Calculated properties

HSE06 on r2SCAN geometries gives an In atom (neighbours O at 2.06, 2.15, 2.19, 2.23, 2.25 and 2.34 Å; nearest metal Zn at 3.01 Å; 4.73 Å from the defect) at an O vacancy (charge +1; the missing O was bonded to 2 In and 2 Zn; nearest metals In at 2.0 Å, Zn at 2.0 Å, In at 2.5 Å, Zn at 2.6 Å and Zn at 3.5 Å) in amorphous multicomponent oxide with In, Ga and Zn cations in a mole ratio of 1:1:2 (remark: a learned potential made the glass; this form is never the stable one in HSE06) a local s spin magnetization inside the PAW sphere of 0.002 electrons, a p spin population ρp inside the atom's PAW sphere of 0.000 electrons and a local d spin magnetization in the PAW sphere of 0.000 electrons.
HSE06 on r2SCAN geometries gives an In atom (neighbours O at 2.06, 2.07, 2.13, 2.18 and 2.21 Å; nearest metal Ga at 3.08 Å; 4.65 Å from the defect) at an O vacancy (charge +1; the missing O was bonded to 1 In and 3 Ga; nearest metals Ga at 1.8 Å, Ga at 2.1 Å, Ga at 2.5 Å, In at 2.5 Å and Ga at 3.2 Å) in amorphous multicomponent oxide with In, Ga and Zn cations in a mole ratio of 1:4:1 (remark: a learned potential made the glass; this form is never the stable one in HSE06) a local s spin magnetization inside the PAW sphere of 0.003 electrons, a p spin population ρp inside the atom's PAW sphere of 0.000 electrons and a local d spin magnetization in the PAW sphere of 0.001 electrons.
LAK on r2SCAN geometries predicts that an O atom (neighbours Ga at 1.87 Å (which has 4 O), Ga at 1.87 Å (4 O), Ga at 1.88 Å (3 O); 2.98 Å from the defect) at an O vacancy (charge +1; the missing O was bonded to 3 Ga; nearest metals Ga at 1.9 Å, Ga at 2.2 Å, Ga at 2.3 Å, Ga at 3.3 Å and Ga at 3.4 Å) in amorphous Ga2O3 (remark: a learned potential made the glass; this form is never the stable one in HSE06) has a local s spin magnetization inside the PAW sphere of 0.008 electrons and a p spin population ρp inside the atom's PAW sphere of 0.059 electrons.
HSE06 on r2SCAN geometries gives an O atom (neighbours Ga at 1.82 Å (which has 4 O), Ga at 1.85 Å (3 O), Zn at 2.03 Å (5 O); 3.08 Å from the defect) at an O vacancy (charge +1; the missing O was bonded to 1 In, 1 Ga and 1 Zn; nearest metals Ga at 1.9 Å, In at 2.1 Å, Zn at 2.2 Å, Ga at 3.6 Å and Ga at 3.7 Å) in amorphous InGaZnO4 (cooled at 3 K/ps) (remark: a learned potential made the glass; this form is never the stable one in HSE06) a local s spin magnetization inside the PAW sphere of 0.006 electrons and a p spin population ρp inside the atom's PAW sphere of 0.046 electrons.
HSE06 on r2SCAN geometries gives an In atom (neighbours O at 2.09, 2.09, 2.16, 2.24, 2.24 and 2.29 Å; nearest metal Ga at 3.02 Å; 4.97 Å from the defect) at an O vacancy holding one H (charge 0; as H on metal; the missing O was bonded to 1 Ga and 2 Zn; nearest metals Ga at 1.7 Å, Zn at 1.8 Å, Zn at 2.2 Å, Zn at 2.6 Å and Ga at 3.2 Å) in amorphous multicomponent oxide with In, Ga and Zn cations in a mole ratio of 1:3:6 (remark: a learned potential made the glass; this form is never the stable one in HSE06) a local s spin magnetization inside the PAW sphere of 0.003 electrons, a p spin population ρp inside the atom's PAW sphere of 0.002 electrons and a local d spin magnetization in the PAW sphere of 0.001 electrons.
LAK on r2SCAN geometries predicts that an H atom (neighbours Ga at 1.55 Å (which has 3 O); nearest O at 2.81 and 2.82 Å) at an O vacancy holding two H (charge +1; as two H on metals; the missing O was bonded to 1 In and 2 Ga; nearest metals Ga at 1.8 Å, In at 2.4 Å, In at 3.1 Å, Ga at 3.3 Å and Ga at 3.4 Å) in amorphous In-Ga oxide (In:Ga = 1:2) (remark: a learned potential made the glass; this form is never the stable one in HSE06) has a local s spin magnetization inside the PAW sphere of 0.006 electrons.
LAK on r2SCAN geometries predicts that an O atom (neighbours Ga at 1.90 Å (which has 4 O), Ga at 1.93 Å (4 O), Zn at 1.99 Å (3 O), Zn at 2.20 Å (4 O); 2.45 Å from the defect) at an O vacancy holding two H (charge +1; as two H on metals; the missing O was bonded to 2 Ga and 1 Zn; nearest metals Ga at 2.0 Å, Zn at 2.0 Å, Ga at 2.4 Å, Zn at 3.1 Å and Ga at 3.2 Å) in gallium zinc oxide (amorphous, 1 Ga per 1 Zn) (remark: a learned potential made the glass; the structure isn't a minimum in HSE06; this form is never the stable one in HSE06) has a local s spin magnetization inside the PAW sphere of 0.005 electrons and a p spin population ρp inside the atom's PAW sphere of 0.047 electrons.
HSE06 on r2SCAN geometries gives a Ga atom (neighbours O at 1.82, 1.87 and 1.88 Å; nearest metal Zn at 2.92 Å; 1.76 Å from the defect) with the most spin in its sphere at an O vacancy (charge +1; the missing O was bonded to 3 In and 1 Ga; nearest metals Ga at 1.8 Å, In at 2.4 Å, In at 2.5 Å, In at 2.6 Å and Zn at 3.0 Å) in amorphous multicomponent oxide with In, Ga and Zn cations in a mole ratio of 1:3:2 (remark: a learned potential made the glass; this form is never the stable one in HSE06) a local s spin magnetization inside the PAW sphere of 0.103 electrons, a p spin population ρp inside the atom's PAW sphere of 0.101 electrons and a local d spin magnetization in the PAW sphere of 0.005 electrons.
HSE06 on r2SCAN geometries predicts that a Ga atom (neighbours O at 1.84, 1.86 and 1.92 Å; nearest metal In at 3.00 Å; 1.65 Å from the defect) with the most spin in its sphere at an O vacancy (charge +1; the missing O was bonded to 1 In, 1 Ga and 1 Zn; nearest metals Ga at 1.6 Å, In at 2.3 Å, Zn at 2.6 Å, Ga at 3.4 Å and Zn at 3.5 Å) in amorphous multicomponent oxide with In, Ga and Zn cations in a mole ratio of 2:1:1 (remark: a learned potential made the glass; this form is never the stable one in HSE06) has a local s spin magnetization inside the PAW sphere of 0.100 electrons, a p spin population ρp inside the atom's PAW sphere of 0.116 electrons and a local d spin magnetization in the PAW sphere of 0.005 electrons.
r2SCAN predicts that an In atom (neighbours O at 2.06, 2.09, 2.16, 2.17, 2.27 and 2.29 Å; nearest metal Ga at 2.92 Å; 6.08 Å from the defect) at an O vacancy holding one H (charge 0; as H on metal; the missing O was bonded to 3 Ga; nearest metals Ga at 1.8 Å, Ga at 2.1 Å, Ga at 2.3 Å, Ga at 3.2 Å and Ga at 3.3 Å) in indium gallium oxide (amorphous, 1 In per 5 Ga) (remark: a learned potential made the glass; it may ionize in a larger cell; this form is never the stable one in HSE06) has a local s spin magnetization inside the PAW sphere of 0.002 electrons, a p spin population ρp inside the atom's PAW sphere of 0.000 electrons and a local d spin magnetization in the PAW sphere of 0.000 electrons.
r2SCAN predicts that a Ga atom (neighbours O at 1.82, 1.85, 1.88 and 1.94 Å; nearest metal Ga at 2.94 Å; 4.19 Å from the defect) at interstitial H (charge 0; as H on metal; nearest metals Ga at 1.9 Å, Ga at 2.5 Å, In at 2.7 Å, Ga at 2.7 Å and In at 2.7 Å) in indium gallium oxide (amorphous, 1 In per 1 Ga) (remark: a learned potential made the glass; this form is never the stable one in HSE06) has a local s spin magnetization inside the PAW sphere of 0.003 electrons, a p spin population ρp inside the atom's PAW sphere of 0.004 electrons and a local d spin magnetization in the PAW sphere of 0.001 electrons.
HSE06 on r2SCAN geometries gives an In atom (neighbours O at 2.10, 2.15, 2.15, 2.16 and 2.22 Å; nearest metal Zn at 2.99 Å; 4.89 Å from the defect) at an O vacancy (charge +1; the missing O was bonded to 1 In and 3 Zn; nearest metals Zn at 2.0 Å, Zn at 2.2 Å, In at 2.4 Å, Zn at 2.8 Å and Zn at 3.4 Å) in indium zinc oxide (amorphous, 1 In per 3 Zn) (remark: a learned potential made the glass; it may ionize in a larger cell; this form is never the stable one in HSE06) a local s spin magnetization inside the PAW sphere of 0.002 electrons, a p spin population ρp inside the atom's PAW sphere of 0.000 electrons and a local d spin magnetization in the PAW sphere of 0.000 electrons.